When Au_Cd (next to 1 S and 3 Se) in Cd5HgS2Se4 (space group P3, #143) (1 in 15) is calculated with r2SCAN, the total spin magnetic moment of the cell is 0.993 Bohr magnetons and the largest atomic spin magnetic moment is 0.199 Bohr magnetons.
When Cd_In in Tl3In2I5 (space group C2/m, #12) (1 in 6) is calculated with r2SCAN, the total spin magnetic moment of the cell is 1 Bohr magnetons and the largest atomic spin magnetic moment is 0.477 Bohr magnetons.
We ran HSE06 on a neutral Cu vacancy in KCuHfS3 (space group Cmcm) (36-atom cell) (remark: doubtful) and found that its total spin magnetic moment of the cell is 0.500 Bohr magnetons and its largest atomic spin magnetic moment is 0.054 Bohr magnetons.
When Ge_As in BaZrAs2O8 (space group P-3, #147) (1 in 6) is calculated with r²SCAN+D3(BJ), the total spin magnetic moment of the cell is 1 Bohr magnetons and the largest atomic spin magnetic moment is 0.520 Bohr magnetons.
We ran r2SCAN on a neutral Ba vacancy in BaMnPtO6 (space group P312) (54-atom cell) and found that its total spin magnetic moment of the cell is 4 Bohr magnetons and its largest atomic spin magnetic moment is 2.356 Bohr magnetons.
When neutral V_Sc (site 2 of 3) in YSc3In2N6 (space group C2, #5) (36-atom cell) is calculated with r2SCAN, the total spin magnetic moment of the cell is 2.999 Bohr magnetons and the largest atomic spin magnetic moment is 0.456 Bohr magnetons.
When Fe_Al in zinc-blende AlAs (1 in 27) is calculated with r2SCAN, the total spin magnetic moment of the cell is 5 Bohr magnetons and the largest atomic spin magnetic moment is 3.571 Bohr magnetons.
When neutral V_P (site 2 of 4) in InAl4P4As (space group Imm2, #44) (30-atom cell) is calculated with TM, the total spin magnetic moment of the cell is 1.001 Bohr magnetons and the largest atomic spin magnetic moment is 0.039 Bohr magnetons.